We ran rev-vdW-DF2 on the band of the Si-O stretch of OH bonded to Si (mixed with the bend of OH bonded to Si; motion of the slab's own bonds; one mode per cell) at the reacting site before the step Hf-O-H* + Zr(NMe2)4 → Hf-O-Zr(NMe2)3* + HNMe2 (earlier: HfCl4 binds at O-H and loses Cl as HCl, then H2O replaces the grafted group's Cl with OH, releasing HCl (three times)) on α-cristobalite SiO2(101) with 4.9 single silanols per nm² (1.6 nm² cell) (remark: such values missed their lab check in r2SCAN+rVV10) and found that its ν̃_harm is 911 cm-1.